TiNb5C6 (C2/m), dilute-limit Ni incorporation by r2SCAN => Ni solution enthalpy 2.05 eV, solution enthalpy ΔH_sol of Ni at the solid solubility limit 2.19 eV, volume change per Ni solute atom 7.3 Å^3
Zr2GeN (P63/mmc), dilute-limit Ni incorporation by PBEsol => Ni solution enthalpy 0.74 eV, solution enthalpy ΔH_sol of Ni at the solid solubility limit 1.54 eV, volume change per Ni solute atom -2.7 Å^3
MAX-phase Hf2SnN, dilute-limit Ni incorporation by r2SCAN => Ni solution enthalpy -0.10 eV, solution enthalpy ΔH_sol of Ni at the solid solubility limit 1.16 eV, volume change per Ni solute atom -6.7 Å^3
Co7Pt (Fm-3m), dilute-limit Ni incorporation by r2SCAN => Ni solution enthalpy -0.26 eV, solution enthalpy ΔH_sol of Ni at the solid solubility limit -0.17 eV, volume change per Ni solute atom -6.6 Å^3
tetragonal Cr2B, dilute-limit Ni incorporation by r2SCAN => Ni solution enthalpy 0.30 eV, solution enthalpy ΔH_sol of Ni at the solid solubility limit 0.36 eV, volume change per Ni solute atom -0.7 Å^3
Hf2MoC3 (P-3m1), dilute-limit Ni incorporation by r2SCAN => Ni solution enthalpy 1.38 eV, solution enthalpy ΔH_sol of Ni at the solid solubility limit 1.44 eV, volume change per Ni solute atom 7.3 Å^3
ScTi3N4 (Cmmm), dilute Ni solute by LDA => Ni solution enthalpy 1.46 eV, solution enthalpy ΔH_sol of Ni at the solid solubility limit 1.46 eV, volume change per Ni solute atom 1.8 Å^3
FeCo7 (Fm-3m), dilute Ni solute by r2SCAN => Ni solution enthalpy -0.22 eV, solution enthalpy ΔH_sol of Ni at the solid solubility limit -0.13 eV, volume change per Ni solute atom -1.1 Å^3
Ti2GeSi3 (C2221), dilute-limit Ni incorporation by r2SCAN => Ni solution enthalpy 0.66 eV, solution enthalpy ΔH_sol of Ni at the solid solubility limit 1.73 eV, volume change per Ni solute atom -3.9 Å^3